trigonal SnGe₂SeTe₂ (P3̄m1) / PET-MAD-S 1.6 (machine-learned potential) / bulk modulus B: 47 GPa
monoclinic CrAsS₂ (C2/m) / SevenNet-l3i5 (machine-learned potential) (remark: doubtful: it relaxed to a cell whose proportions differ from the given one's by over 8%) / bulk modulus B: 118 GPa
rhombohedral KHfTe₂ (R3m) / DFT (PBEsol) / bulk modulus B: 38 GPa
orthorhombic Ir₂Ta (Pnma) / SevenNet-0 (machine-learned potential) / bulk modulus B: 287 GPa
tetragonal La₄Al₂O (I4/mmm), cell parameters taken from La₄In₂O / MACE-MPA-0 (machine-learned potential) / bulk modulus B: 43 GPa
rhombohedral LuRhH₆ (R3̄m) / DFT (r2SCAN) / bulk modulus B: 86 GPa
Ti2WMoC4 (C2/m) / DFT (r2SCAN) / bulk modulus B: 316 GPa
Sr4AuCu3 (Pmm2) / PET-OMat-S (machine-learned potential) / bulk modulus B: 30 GPa
rhombohedral TiNb₃C₃ (R3m) / PET-MAD-S 1.6 (machine-learned potential) / bulk modulus B: 205 GPa
ScFe2CoC (P4/mmm) / DFT (PBEsol) (remark: doubtful: the cell is unstable against strain in DFT) / bulk modulus B: 207 GPa
Pd5Cu4 (I4/mmm) / PET-MAD-S 1.6 (machine-learned potential) / bulk modulus B: 156 GPa
tetragonal Ba₂InO₃Br (P4/nmm) / DFT (r2SCAN) / bulk modulus B: 57 GPa